Simulation summary

Formula; Case; Theory; Remark; ¹⁷⁷Hf Fermi contact hyperfine interaction [MHz]; ¹⁷⁷Hf dipolar HFC A_dip (A∥ = A_iso + 2A_dip) [MHz]
baddeleyite-type HfO₂; nearest-neighbor Lu_Hf–Nb_Hf pair, charge -1, spin 1/2, about C1 symmetry, nucleus: Hf with 7 O at 2.04 to 2.24 Å, 3.41 Å from the atom with the most spin; DD-PBE0 on HSE06 geometries; "hardly checked against measurements for such a metal; the isotropic part lacks core polarization"; 18.6; 0.40